crystal; space group; case; functional; remark; result
LaScNb2Si2; #46; -; PBEsol; doubtful: it relaxed to a cell whose proportions differ from the given one's by over 8%; electronic DOS in a window of about ±0.4 eV centered on the Fermi energy 0.742 states/eV per atom
CuAu3Ag2In4Sn2; Amm2; -; HSE06; doubtful: the k-mesh, or the interpolation on it, may be too coarse; electronic DOS in a window of about ±0.4 eV centered on the Fermi energy 0.361 states/eV per atom
Y2CrTeO8; #65; -; PBEsol; -; "electronic DOS in a window of about ±0.4 eV centered on the Fermi energy 0.234 states/eV per atom; spin polarization around the Fermi energy 93.69 %; largest local spin magnetic moment μ_spin 1.982 Bohr magnetons"
Ti15Cd6Bi2As; Fmmm; -; r2SCAN+D3(BJ)+SOC; -; electronic DOS in a window of about ±0.4 eV centered on the Fermi energy 0.924 states/eV per atom
Pd3Se4; Fd-3m; -; BEEF-vdW; -; electronic DOS in a window of about ±0.4 eV centered on the Fermi energy 0.567 states/eV per atom
Ge5Si10C; #156; +1% biaxial strain parallel to (0001); GFN1-xTB (tight binding); -; "electronic DOS in a window of about ±0.4 eV centered on the Fermi energy 0.160 states/eV per atom; E_strained − E_unstrained 2.530 meV atom⁻¹; average in-plane stress (σxx + σyy)/2 (tensile > 0) 1.797 GPa"
Ti3Co2Ni; C2/c; -; r²SCAN; -; electronic DOS in a window of about ±0.4 eV centered on the Fermi energy 0.619 states/eV per atom
Au6Mn5; #71; -; OFR2; -; "electronic DOS in a window of about ±0.4 eV centered on the Fermi energy 0.483 states/eV per atom; spin polarization around the Fermi energy 1.46 %; largest local spin magnetic moment μ_spin 3.913 Bohr magnetons"
ScPtCo2; #123; ++−− spin pattern; WC; -; "electronic DOS in a window of about ±0.4 eV centered on the Fermi energy 1.280 states/eV per atom; largest local spin magnetic moment μ_spin 1.175 Bohr magnetons; E − E(parallel-spin start) 21.21 meV per Co atom"
CaCdMn8As4; #10; -; HSE12; -; "electronic DOS in a window of about ±0.4 eV centered on the Fermi energy 0.226 states/eV per atom; spin polarization around the Fermi energy -18.52 %; largest local spin magnetic moment μ_spin 4.240 Bohr magnetons"
La8Pd2Se2S3O; #12; 1.5 GPa; r²SCAN; -; electronic DOS in a window of about ±0.4 eV centered on the Fermi energy 0.586 states/eV per atom
Sr3RuS6; #167; -; HSE06; -; electronic DOS in a window of about ±0.4 eV centered on the Fermi energy 0.311 states/eV per atom